First-principles data

Q: What does r2SCAN+rVV10 give for CsHg2Br5 (P2_1/m)?
A: The mean Cs Bader volume is 39.0 Å^3, the mean Hg Bader volume is 24.3 Å^3 and the mean Br Bader volume is 36.4 Å^3.

Task: estimate the r2SCAN+rVV10 result for RbKSiTe2S (C2/m).
Answer: Rb 4p orbital occupancy per atom 6.0, band center ε_4p − E_VBM of occupied Rb states -10.82 eV, K 3p orbital occupancy per atom 6.0, band center ε_3p − E_VBM of occupied K states -13.64 eV, Si 3p orbital occupancy per atom 2.3 and Te 5s orbital occupancy per atom 1.8

Q: What does r2SCAN give for LiY2OsO6 (P21/c)?
A: The hole effective mass at 2° from the normal to the ab plane is 2.2 m₀, the effective hole mass parallel to b is 3.6 m₀ and the hole band mass in a direction inclined at 2° to [100] is 4.4 m₀.

Task: estimate the r2SCAN result for KSbO2 (C2/c).
Answer: incompressibility 31 GPa